DFT results

Ru2Ir2CuAl3 (space group R-3m), (10-10) surface, 6.1 Å film / LDA / E_vac − EF: 4.8 eV
trigonal TiTaW (space group P3m1) / SevenNet-0 (machine-learned potential) / elastic stiffness constant C44: 25.72 GPa / ν_VRH: 0.433 / polycrystalline longitudinal sound velocity: 4.201 km/s / transverse elastic wave velocity in the polycrystal: 1.447 km/s / elastic Debye temperature θD: 190.5 K
monoclinic BaInGa2Ge(1 0 0) surface (space group C2), 4.8 Å film / HISS+SOC / E_vac − EF: 3.8 eV
monoclinic LiFeSiO4 (space group Pc) / PBEsol+DMFT / max. long-lived d moment (PM state): 4.706 Bohr magnetons / maximum short-time (τ = 0) d-shell moment: 4.732 Bohr magnetons
B5As3Sb2 (space group C2), (100) surface, 3.9 Å film / TM (remark: doubtful: it includes the strain energy of another functional's geometry) / E_surf: 1.6 J m-2
BaAu2GaSi (space group P4/nmm), neutral Ga vacancy, 30-atom cell / OFR2 / density of states within about 0.4 eV of the Fermi energy: 0.537 states/eV per atom
cubic CuMn2S4 (space group Fd-3m), nitrogen dopant on a sulfur site, 12.5% N / PBEsol+DMFT / max. long-lived d moment (PM state): 2.763 Bohr magnetons / maximum short-time (τ = 0) d-shell moment: 3.088 Bohr magnetons
monoclinic Sc2Ge2Se5(0 1 0) surface (space group Cm), 5.5 Å film / r²SCAN / ionization potential (IP): 5.3 eV
monoclinic ZrPtSe2Te2 (space group Cm) / rev-vdW-DF2 / calculated E_gap: 0.0 eV
Pt5Al3 (space group Pbam), Pd substituting for Pt (next to 5 Al and 7 Pt), 1 in 20 / r²SCAN / lattice parameter a: 5.423 angstrom / b lattice parameter: 10.77 angstrom / unit-cell parameter c: 3.974 angstrom / mean dopant-site bond length (CN = 12): 2.761 angstrom / volume change per atom: -0.129 %
monoclinic Pd7PtGe4Si4 (space group Cm), far pair / MACE-MPA-0 (machine-learned potential) / pair binding energy (negative = bound): -0.172 eV
MoRu2Ni, thin (100)-oriented layer, about 8 Å thick ({11-20} on the underlying hexagonal axes) / r²SCAN / E_vac − EF: 4.4 eV
CsBF4 (space group Pnma), (001) surface, 11.5 Å film / HSE06 / E_vac − E_CBM: 0.7 eV
Cr3Si-type Nb3Al / WC / density of states within about 0.4 eV of the Fermi energy: 1.311 states/eV per atom
trigonal Pt2BiTe3 (space group P-3m1) / r²SCAN / lattice parameter a: 8.166 angstrom / unit-cell parameter c: 5.428 angstrom
rhombohedral In6AlP7 (space group R3m) / PET-MAD-S 1.6 (machine-learned potential) / shear modulus (VRH average): 31.48 GPa / Young's modulus (Voigt–Reuss–Hill average): 81.56 GPa / elastic stiffness constant C11: 115.6 GPa / elastic stiffness constant C12: 45.64 GPa / elastic stiffness constant C13: 37.57 GPa / elastic stiffness constant C33: 125.8 GPa
rhombohedral KRuO3 (space group R-3m) / SevenNet-l3i5 (machine-learned potential) / lowest optical phonon frequency at Γ (imaginary shown as negative): -169.6 1/cm
monoclinic NaSbS2 (space group C2/c), (001) surface, 14.2 Å film / r2SCAN+rVV10+SOC / ionization potential (IP): 4.9 eV
monoclinic HgP2(11-20) surface (space group Cm), 8.3 Å film / r²SCAN / calculated E_gap: 0.0 eV
orthorhombic Zr3Pt3AlGa2 (space group Amm2) / optB88-vdW (remark: doubtful: it includes the strain energy of another functional's geometry) / ΔH_mix relative to ZrPtGa (P-62m) and ZrPtAl (P-62m): -2.751 meV/atom
monoclinic Y4In2O9 (space group Cm) / PBEsol (remark: doubtful) / harmonic mean of the directional hole effective masses: 2.127 mₑ
monoclinic Ti9Sc2Al25 (space group C2), far pair / rVV10 / density of states within about 0.4 eV of the Fermi energy: 0.576 states/eV per atom
Ta3Mn (space group Pm-3n), neutral Ta-on-Mn antisite, 32-atom cell / HSE06 / density of states within about 0.4 eV of the Fermi energy: 0.770 states/eV per atom
tetragonal Pd8Si (space group I4/mmm) / PET-MAD-S 1.6 (machine-learned potential) / average volume per atom: 15 Å³ per atom